dissociation of adsorbed HCHO into adsorbed HCO and H on PF3-precovered Ir(111) (2.9 PF3 per nm²), simulation cell of 1.03 nm² in the surface plane by optB88-vdW//rev-vdW-DF2 (remark: the same calculation in rev-vdW-DF2 missed its lab check on clean surfaces' barriers; the saddle is mainly another motion than the bond's breaking) -> energy barrier for the surface reaction from the adsorbed initial state 0.15 eV, Ea,rev (from separately adsorbed products) 0.72 eV